hcp Pb, started as hcp / MEAM (force field) / energy relative to the fcc structure: 2.83 meV/atom
bcc Cu / LDA (remark: doubtful) / energy relative to the fcc structure: 37.11 meV/atom
Au in R-3m / PBEsol (remark: doubtful) / energy relative to the fcc structure: 0.15 meV/atom